DFT results

ordered Hf0.5Zr0.5O2 [P2/c] by PET-OMAD-S (machine-learned potential) → bulk modulus 178 GPa
Sr2LuSbO6 [C2/m] by DFT-PBEsol → bulk modulus 147 GPa
AgCNTe [Pnnm] by PET-OMat-S (machine-learned potential) → bulk modulus 8 GPa
ordered ScCuSTe0.5Se0.5 [Cm] by SevenNet-l3i5+D3(BJ) (machine-learned potential) → bulk modulus 62 GPa
Hf2W2N3 [Imm2] by DFT-PBEsol → bulk modulus 305 GPa
Hf2NbSe2Te4 [P3m1] by rVV10 → bulk modulus 34 GPa
Ga2Al3P2N3 [R3m] by PET-MAD-S 1.6 (machine-learned potential) → bulk modulus 124 GPa
Cd3Hg3Se2Te2S2 [Cm] by PET-OMAD-S (machine-learned potential) → bulk modulus 48 GPa
WNi2Al [P6_3/mmc] by DFT-PBEsol → bulk modulus 228 GPa
AgAl5 [C2/m] by DFT-PBEsol → bulk modulus 90 GPa
Ag2ZnPbS4 [I-4] by SevenNet-0 (machine-learned potential) → bulk modulus 55 GPa
PdNiSi2 [Pmn2_1] by DFT-PBEsol → bulk modulus 176 GPa
Hf2GeN [P6_3/mmc] by PET-OMat-S (machine-learned potential) → bulk modulus 164 GPa
ordered VS1.5Se0.5 [Pm] by rVV10 → bulk modulus 41 GPa
Ta4RuCo [I422] by PET-OMat-S (machine-learned potential) → bulk modulus 210 GPa
ZrPtPdZn [Imm2] by hybrid DFT (HSE06) → bulk modulus 166 GPa
ordered TaGe0.25Si1.75 [Pmm2] by SevenNet-l3i5 (machine-learned potential) → bulk modulus 233 GPa
YScAu4 [C2/m] by DFT-PBEsol → bulk modulus 125 GPa
RhCu4 [I4/mmm] by DFT-PBEsol → bulk modulus 188 GPa
LiTiPdAl [F-43m] by DFT-PBEsol → bulk modulus 126 GPa
TaNbCN [P-3m1] by PET-MAD-S 1.6 (machine-learned potential) → bulk modulus 242 GPa
ordered Cd0.5Hg0.25Zn0.25Te0.25Se0.5S0.25 [Pm] by BEEF-vdW → bulk modulus 41 GPa
Mg2Zn4Se5Te [P3] by hybrid DFT (HSE06) → bulk modulus 54 GPa
Y3Zn2 [Cmmm] by PET-OMAD-S (machine-learned potential) → bulk modulus 48 GPa